- cubic PtBe (P2_13, no. 198), hydrogen interstitial defect: r²SCAN binding energy E_b of one inserted H atom -0.73 eV, ΔV on adding one H atom 3.1 Å3, change in total cell magnetisation on addition of one hydrogen atom 0.00 μB
- orthorhombic MgPd2As (Pnma, no. 62), hydrogen interstitial defect: r²SCAN binding energy E_b of one inserted H atom -0.14 eV, ΔV on adding one H atom 2.5 Å3, change in total cell magnetisation on addition of one hydrogen atom 0.00 μB
- monoclinic Au5Ga6Al6Si (Cm, no. 8), hydrogen interstitial defect: r²SCAN binding energy E_b of one inserted H atom -0.84 eV, ΔV on adding one H atom 7.6 Å3, change in total cell magnetisation on addition of one hydrogen atom 0.00 μB
- hexagonal TaN (P-62m, no. 189), hydrogen interstitial defect: r²SCAN binding energy E_b of one inserted H atom -0.89 eV
- CoNiBeSi (F-43m), interstitial H: r²SCAN binding energy E_b of one inserted H atom -1.62 eV, ΔV on adding one H atom 3.6 Å3, change in total cell magnetisation on addition of one hydrogen atom -0.09 μB
- cubic Pt4ZnSn7 (P-43m, no. 215), hydrogen interstitial defect: BEEF-vdW (remark: in a cell of 12 atoms) binding energy E_b of one inserted H atom -0.69 eV, ΔV on adding one H atom 9.1 Å3
- rhombohedral Ti5Nb3B8C4 (R-3m, no. 166), hydrogen interstitial defect: r²SCAN (remark: in a cell of 60 atoms) binding energy E_b of one inserted H atom -1.21 eV, ΔV on adding one H atom 2.1 Å3
- orthorhombic Mg2Pt5Ge (Pbam, no. 55), hydrogen interstitial defect: r²SCAN binding energy E_b of one inserted H atom -0.59 eV, ΔV on adding one H atom 4.8 Å3, change in total cell magnetisation on addition of one hydrogen atom 0.00 μB
- cubic Ni3Al3Si4 (Im-3m, no. 229), hydrogen interstitial defect: r²SCAN binding energy E_b of one inserted H atom -1.10 eV, ΔV on adding one H atom 4.3 Å3, change in total cell magnetisation on addition of one hydrogen atom 0.00 μB
- trigonal Zn7In2Te9 (P3m1, no. 156), hydrogen interstitial defect: r²SCAN binding energy E_b of one inserted H atom -0.57 eV, ΔV on adding one H atom 1.4 Å3, change in total cell magnetisation on addition of one hydrogen atom 0.00 μB
- tetragonal AuGaTe2 (I-42d, no. 122), hydrogen interstitial defect: r2SCAN+rVV10 (remark: in a cell of 8 atoms, may include the filling of a band) binding energy E_b of one inserted H atom -1.06 eV
- ScFe2SiC (Cmcm), interstitial H: r²SCAN binding energy E_b of one inserted H atom -0.54 eV, ΔV on adding one H atom 1.5 Å3, change in total cell magnetisation on addition of one hydrogen atom 0.33 μB
- rhombohedral Sc6Ti20WC26 (R-3m, no. 166), hydrogen interstitial defect: r²SCAN binding energy E_b of one inserted H atom 1.23 eV, ΔV on adding one H atom -0.1 Å3, change in total cell magnetisation on addition of one hydrogen atom 0.00 μB
- tetragonal CoNi5 (P4/mmm, no. 123), hydrogen interstitial defect: r²SCAN binding energy E_b of one inserted H atom -0.21 eV, ΔV on adding one H atom 2.1 Å3
- orthorhombic ScPt4In (Amm2, no. 38), hydrogen interstitial defect: r²SCAN binding energy E_b of one inserted H atom -0.34 eV, ΔV on adding one H atom 3.7 Å3, change in total cell magnetisation on addition of one hydrogen atom 0.00 μB
- CrZr2VN4 (R-3m), interstitial H: r²SCAN binding energy E_b of one inserted H atom -2.12 eV, ΔV on adding one H atom 3.0 Å3, change in total cell magnetisation on addition of one hydrogen atom 0.67 μB
- trigonal Ti2VOs3 (P-3m1, no. 164), hydrogen interstitial defect: r²SCAN binding energy E_b of one inserted H atom -0.75 eV, ΔV on adding one H atom 3.9 Å3, change in total cell magnetisation on addition of one hydrogen atom -2.64 μB
- cubic Co8N (Fm-3m, no. 225), hydrogen interstitial defect: r²SCAN binding energy E_b of one inserted H atom -0.35 eV, ΔV on adding one H atom 2.7 Å3, change in total cell magnetisation on addition of one hydrogen atom -0.61 μB, drop in the cell's total magnetization with one H atom added 0.61 μB
- tetragonal Mg11Zn4ScS16 (I4/mmm, no. 139), hydrogen interstitial defect: r²SCAN binding energy E_b of one inserted H atom -0.79 eV, ΔV on adding one H atom 9.8 Å3, change in total cell magnetisation on addition of one hydrogen atom 0.00 μB
- Pr23Mg4Pt7 (P63mc), interstitial H: r²SCAN (remark: 4f moments left out) binding energy E_b of one inserted H atom 0.84 eV, ΔV on adding one H atom 4.8 Å3, change in total cell magnetisation on addition of one hydrogen atom -0.95 μB
- tetragonal LiAlSnSiN4 (I-4, no. 82), hydrogen interstitial defect: r²SCAN (remark: may include the filling of a band) binding energy E_b of one inserted H atom -2.02 eV
- TiCoGa4Al (P4/mmm), interstitial H: r²SCAN binding energy E_b of one inserted H atom -0.85 eV, ΔV on adding one H atom 3.3 Å3, change in total cell magnetisation on addition of one hydrogen atom 0.00 μB
- hexagonal ScGa3 (P6_3/mmc, no. 194), hydrogen interstitial defect: r²SCAN binding energy E_b of one inserted H atom -0.44 eV, ΔV on adding one H atom 11.5 Å3, change in total cell magnetisation on addition of one hydrogen atom 0.00 μB
- Lu9V6C14 (C2/m), interstitial H: r²SCAN binding energy E_b of one inserted H atom 1.09 eV, ΔV on adding one H atom -1.2 Å3, change in total cell magnetisation on addition of one hydrogen atom 0.00 μB
- Be3AlN3 (R3m), interstitial H: r²SCAN (remark: in a cell of 28 atoms) binding energy E_b of one inserted H atom -2.89 eV, ΔV on adding one H atom 6.6 Å3
- cubic Ni2ZnGa (Fm-3m, no. 225), hydrogen interstitial defect: r²SCAN (remark: in a cell of 16 atoms) binding energy E_b of one inserted H atom -0.81 eV, ΔV on adding one H atom 4.0 Å3
- orthorhombic Ni2BeB3 (Cmcm, no. 63), hydrogen interstitial defect: r²SCAN binding energy E_b of one inserted H atom -1.25 eV, ΔV on adding one H atom 5.1 Å3, change in total cell magnetisation on addition of one hydrogen atom 0.00 μB
- hexagonal Sc5BiSb4 (P6_3/mmc, no. 194), hydrogen interstitial defect: r2SCAN+rVV10 binding energy E_b of one inserted H atom -0.58 eV, ΔV on adding one H atom 2.6 Å3, change in total cell magnetisation on addition of one hydrogen atom 0.00 μB
- rock-salt SrTe (Fm-3m), interstitial H: r²SCAN binding energy E_b of one inserted H atom -1.82 eV, ΔV on adding one H atom -0.1 Å3, change in total cell magnetisation on addition of one hydrogen atom 1 μB
- orthorhombic CaMgPd (Pnma, no. 62), hydrogen interstitial defect: r²SCAN binding energy E_b of one inserted H atom 0.16 eV, ΔV on adding one H atom 2.2 Å3, change in total cell magnetisation on addition of one hydrogen atom 0.00 μB
- MoIrSi (Pnma), interstitial H: r²SCAN binding energy E_b of one inserted H atom -0.59 eV, ΔV on adding one H atom 1.7 Å3, change in total cell magnetisation on addition of one hydrogen atom 0.23 μB
- monoclinic Lu16Pt7Ge8 (Pm, no. 6), hydrogen interstitial defect: r²SCAN binding energy E_b of one inserted H atom 1.02 eV, ΔV on adding one H atom 0.3 Å3, change in total cell magnetisation on addition of one hydrogen atom -0.85 μB